r2SCAN meta-GGA run on FeW4V5 in P4/mmm, no. 123 finished: plasma frequency = 5.69 eV, root mean square (RMS) electron velocity on the Fermi surface = 5.70 ×10⁵ m/s, ρ·λ = 9.54 ×10⁻¹⁶ Ω m², minimum unscreened plasma frequency = 4.73 eV, maximum plasma frequency = 6.11 eV, ρλ product along the best axis = 8.13 ×10⁻¹⁶ Ω m²
r2SCAN meta-GGA run on Mo4Y2Si3C3 in C2/c, no. 15 finished: plasma frequency = 2.52 eV, root mean square (RMS) electron velocity on the Fermi surface = 3.12 ×10⁵ m/s, ρ·λ = 26.1 ×10⁻¹⁶ Ω m², minimum unscreened plasma frequency = 2.04 eV, maximum plasma frequency = 3.14 eV, ρλ product along the best axis = 17.6 ×10⁻¹⁶ Ω m²
r2SCAN meta-GGA run on epsilon-HfH2 in I4/mmm finished: plasma frequency = 4.10 eV, root mean square (RMS) electron velocity on the Fermi surface = 6.01 ×10⁵ m/s, ρ·λ = 18.5 ×10⁻¹⁶ Ω m², minimum unscreened plasma frequency = 4.10 eV, maximum plasma frequency = 4.11 eV, ρλ product along the best axis = 18.0 ×10⁻¹⁶ Ω m²
r2SCAN meta-GGA run on CrMn2Se3S in Cm, no. 8 finished: plasma frequency = 1.69 eV, root mean square (RMS) electron velocity on the Fermi surface = 2.93 ×10⁵ m/s, ρ·λ = 53.1 ×10⁻¹⁶ Ω m², minimum unscreened plasma frequency = 1.48 eV, maximum plasma frequency = 1.78 eV, ρλ product along the best axis = 46.3 ×10⁻¹⁶ Ω m²
r2SCAN meta-GGA run on B2 ZnLu finished: plasma frequency = 5.12 eV, root mean square (RMS) electron velocity on the Fermi surface = 5.75 ×10⁵ m/s, ρ·λ = 11.1 ×10⁻¹⁶ Ω m²
r2SCAN meta-GGA run on hexagonal SnNi3 finished: plasma frequency = 4.10 eV, root mean square (RMS) electron velocity on the Fermi surface = 3.93 ×10⁵ m/s, ρ·λ = 12.8 ×10⁻¹⁶ Ω m², minimum unscreened plasma frequency = 3.37 eV, maximum plasma frequency = 5.25 eV, ρλ product along the best axis = 7.57 ×10⁻¹⁶ Ω m²
r2SCAN meta-GGA run on Fe5Si in Cmmm, no. 65 finished: plasma frequency = 4.92 eV, root mean square (RMS) electron velocity on the Fermi surface = 4.18 ×10⁵ m/s, ρ·λ = 10.1 ×10⁻¹⁶ Ω m², minimum unscreened plasma frequency = 4.45 eV, maximum plasma frequency = 5.34 eV, ρλ product along the best axis = 9.34 ×10⁻¹⁶ Ω m²
r2SCAN meta-GGA run on PtIr7Rh2 in P-1, no. 2 finished: plasma frequency = 7.49 eV, root mean square (RMS) electron velocity on the Fermi surface = 5.48 ×10⁵ m/s, ρ·λ = 5.19 ×10⁻¹⁶ Ω m², minimum unscreened plasma frequency = 7.03 eV, maximum plasma frequency = 7.90 eV, ρλ product along the best axis = 4.75 ×10⁻¹⁶ Ω m²
r2SCAN meta-GGA run on GaInRh2Mg2Li2 in P-4m2, no. 115 finished: plasma frequency = 6.64 eV, root mean square (RMS) electron velocity on the Fermi surface = 7.91 ×10⁵ m/s, ρ·λ = 9.44 ×10⁻¹⁶ Ω m², minimum unscreened plasma frequency = 6.53 eV, maximum plasma frequency = 6.69 eV, ρλ product along the best axis = 9.23 ×10⁻¹⁶ Ω m²
r2SCAN meta-GGA run on PdSr2Ba2 in P4/mmm, no. 123 finished: plasma frequency = 2.51 eV, root mean square (RMS) electron velocity on the Fermi surface = 3.96 ×10⁵ m/s, ρ·λ = 32.8 ×10⁻¹⁶ Ω m², minimum unscreened plasma frequency = 2.48 eV, maximum plasma frequency = 2.52 eV, ρλ product along the best axis = 32.3 ×10⁻¹⁶ Ω m²
r2SCAN meta-GGA run on Cu2Te2Se in P-1, no. 2 finished: plasma frequency = 2.01 eV, root mean square (RMS) electron velocity on the Fermi surface = 4.10 ×10⁵ m/s, ρ·λ = 56.2 ×10⁻¹⁶ Ω m², minimum unscreened plasma frequency = 0.97 eV, maximum plasma frequency = 3.00 eV, ρλ product along the best axis = 29.4 ×10⁻¹⁶ Ω m²
r2SCAN meta-GGA run on Rb4AmO4 in C2/m finished: plasma frequency = 0.20 eV, root mean square (RMS) electron velocity on the Fermi surface = 1.31 ×10⁵ m/s, minimum unscreened plasma frequency = 0.10 eV, maximum plasma frequency = 0.32 eV, ρλ product along the best axis = 764 ×10⁻¹⁶ Ω m², charge-current spin polarization Pj = 81 %